## GeS (P212121)
r²SCAN results
NN Ge–S separation: 2.39 Å

## CaTb2Te4 (P2/m)
r2SCAN+rVV10 shifted to the HSE06 gap results
remark: 4f levels left out
calculated energy difference ΔE (absorption onset minus band gap): 1.21 eV
direct absorption onset at α = 10 μm⁻¹: 2.52 eV
α at 589 nm (direct transitions only): 0.14 per μm
theoretical maximum power conversion efficiency of a 0.5 μm thick solar cell from direct absorption: 7.6 %

## NiCdBaF₆ (P-31c, no. 163)
r2SCAN+U results
electron DOS mass m_de: 0.40 m₀
conduction-band effective DOS at 300 K: 6.2e+18 cm^-3
energy difference from the first conduction band to the next with the same spin: 0.81 eV
energy separation to the opposite-spin conduction band minimum: 0.05 eV
m_dh*: 30 m₀
valence band effective density of states N_v at 300 K: 4.1e+21 cm^-3

## Al₃CuRhNiZr₃ (P-6, no. 174)
r²SCAN results
number of electrons in occupied 3d states per Cu atom: 9.6
barycentre of the filled part of the Cu 3d band referenced to the Fermi energy: -3.57 eV
number of electrons in occupied 3p states per Al atom: 2.4
barycentre of the filled part of the Al 3p band referenced to the Fermi energy: -2.91 eV